Calculated properties

compound	case	theory	remark	energy with respect to 0.875 rutile TiO2 + 0.125 rutile SnO2 [meV per formula unit]
tin-alloyed rutile TiO2 containing 1 Sn in place of Ti per 8 formula units	relaxed to zero stress	r2SCAN+rVV10	not checked against measurements	38.9